Within DFT (PBEsol), Pd₂PtMg₃ (P4/mmm) (remark: without LO-TO splitting) is found to have a highest Γ-point phonon frequency of 313 cm^-1.

ordered AgCd₀.₅Zn₁.₅AlS₄ (P1) was studied in DFT (PBEsol), where its bulk modulus equals 73 GPa.

Within HISS, Zn₃TeN₄ (I4̄2m) is found to have a c13 of 132.2 GPa, a c33 of 227.9 GPa, a c44 of 117.8 GPa, a Poisson's ratio from the Hill-averaged bulk and shear moduli of 0.287, a vL (polycrystal) of 6.514 km/s and a vt (polycrystal) of 3.561 km/s.

Within PBEsol+DMFT, CuPdP₂ (P3̄m1) is found to have a largest screened d-shell local moment in the paramagnetic phase of 0.021 μB, a largest instantaneous d-shell magnetic moment of 0.844 μB and a mass enhancement m*/m of 1.010.

Within TASK, SnCu₂Cl₆ (R3) (biaxially strained by +1.5% in the (0001) plane) is found to have a calculated band gap Eg of 1.19 eV.

Within DD-r2SCANH, Ca4NBiTe (Cmcm) is found to have a calculated band gap Eg of 1.63 eV.

ordered Mg₀.₅Zn₀.₅Sc (Fm3̄m) was studied in hybrid DFT (HSE06), where its electronic DOS in a window of about ±0.2 eV centered on the Fermi energy equals 0.700 states/eV per atom, its average band velocity magnitude at EF equals 3.413 10⁵ m/s, its shear modulus (VRH average) equals 39.96 GPa, its Young's modulus E in the Hill approximation equals 98.82 GPa, its c11 equals 87.67 GPa and its c12 equals 49.95 GPa.

SnGeSe4 (C2) was studied in PET-OMat-S (machine-learned potential) (remark: without LO-TO splitting), where its highest Γ-point phonon frequency equals 269 cm^-1.

Within DFT (r2SCAN), ordered Hg₀.₅Cd₀.₅SnSb₂ (I4̄) is found to have a cell volume per atom of 35.0 Å³/atom.

Within DFT (PBEsol), In₆P₂AsSb₃ (P3m1) is found to have a shear modulus (VRH average) of 23.52 GPa, a Young's modulus E in the Hill approximation of 61.02 GPa, a c11 of 83.48 GPa, a c12 of 35.91 GPa, a c13 of 28.10 GPa and a c33 of 100.4 GPa.

Within HSEsol, HfNi2Si2 (I4/mmm) is found to have a cell volume per atom of 13.0 Å³/atom.

GaIn3As3Sb (P3m1) was studied in DFT (r2SCAN) (remark: without LO-TO splitting), where its highest Γ-point phonon frequency equals 241 cm^-1.

Within TPSS, CuRh (Pm3̄m) is found to have an enthalpy of formation of 0.16 eV per atom.

Within DFT (PBEsol), HgZn4Te5 (I-4m2) (at 8 GPa) is found to have a cell volume per atom of 25.8 Å³/atom.

Within DFT (r2SCAN), m-hafnium(IV) oxide (remark: doubtful: two programs disagree under PBEsol) is found to have a mean nearest-neighbour distance of 2.066 angstrom and a shortest center-to-vertex distance in the O coordination polyhedron of 2.034 angstrom.

Within DFT (PBEsol), ordered BaSn₀.₅Ge₀.₅ (Amm2) is found to have an electronic DOS in a window of about ±0.2 eV centered on the Fermi energy of 0.387 states/eV per atom, an average band velocity magnitude at EF of 3.016 10⁵ m/s, a shear modulus (VRH average) of 17.48 GPa, a Young's modulus E in the Hill approximation of 44.46 GPa, a free-carrier plasma energy averaged over all directions of 1.929 eV and a direction-averaged ρλ of 53.74 10⁻¹⁶ Ω m².